First-principles data

Crystal  Symmetry  experiment  Method  Theoretical density [g/cm3]  Decomposition energy ΔEd (compound minus competing phases) [meV/atom]  DOS at EF [per eV per atom]
ErAlSi  Cmcm  ErAlSi (α-ThSi2 type, I41/amd): density = 5.689 g/cm³ (powder, X-ray density, X-ray Rietveld refinement)  r2SCAN  6.48  -10  0.27